- MgHfZrAg (P4mm), (110) surface plane, 8.9 Å thick: DFT (LDA) WF 4.0 eV
- Ba2Ag2Sn, (010)-oriented film, roughly 13 angstroms thick, using the ordered phase's crystallographic axes, outermost silver atoms replaced by gold: HSE12 (remark: doubtful) WF 2.8 eV